monoclinic HfO2 [P21/c], Sc-vacancy pair (Sc_Hf–V_O), on the O site with 4 Hf neighbours at a mean 2.20 Å, net spin 0 μB at charge -1 and 1 μB at charge -2
functional: DFT (r2SCAN)
remark: the pair isn't bound at some charges; one charge would lose its carrier to a band
generalised configuration coordinate offset ΔQ between the -1 and -2 charge states: 1.99 amu^½ Å
maximum atomic displacement between charge states -1 and -2: 0.08 Å